Calculated properties

compound, symmetry, functional, lowest zone-centre optic mode frequency (negative when imaginary) [1/cm]
Rh₅Ti₃, "P4/mmm, no. 123", PBEsol, 60.64